tetragonal Zr2TiAu (P4/mmm, No. 123), -0.8% (100) biaxial strain by HSE06 hybrid DFT => density of states N(E) averaged over approximately EF ± 0.2 eV 0.630 states/eV per atom, average electron speed at the Fermi level 3.035 10⁵ m/s, E_strain 1.623 meV per atom, ⟨σ∥⟩ (tension positive) -1.620 GPa
tetragonal VAg (P4/nmm, No. 129), in the TiAg lattice by TM (remark: doubtful: the cell isn't fully relaxed) => density of states N(E) averaged over approximately EF ± 0.2 eV 1.049 states/eV per atom, average electron speed at the Fermi level 2.764 10⁵ m/s, electron spin polarization in an energy window around EF 56.35 %, highest spin magnetic moment among all atomic sites 0.872 μ_B
rhombohedral Mo2Si3C5 (R3m, No. 160), +2% (0001) biaxial strain by DFT (PBEsol) => density of states N(E) averaged over approximately EF ± 0.2 eV 0.345 states/eV per atom, E_strain 11.76 meV per atom, ⟨σ∥⟩ (tension positive) 8.172 GPa
tetragonal Ca2CuAl7 (P4mm, No. 99) by r2SCAN meta-GGA => density of states N(E) averaged over approximately EF ± 0.2 eV 0.235 states/eV per atom
orthorhombic TaNi5 (Cmmm, No. 65) by DFT-LDA => density of states N(E) averaged over approximately EF ± 0.2 eV 0.791 states/eV per atom
YNiB2 (Amm2) by DFT (PBEsol) => density of states N(E) averaged over approximately EF ± 0.2 eV 0.670 states/eV per atom, average electron speed at the Fermi level 2.590 10⁵ m/s
BaOsO3 (Pm-3m), at 16 GPa by DFT (PBEsol) => density of states N(E) averaged over approximately EF ± 0.2 eV 0.757 states/eV per atom
trigonal Al3NPSb (P3m1, No. 156), in the Ga3NPSb lattice by WC (remark: doubtful) => density of states N(E) averaged over approximately EF ± 0.2 eV 0.245 states/eV per atom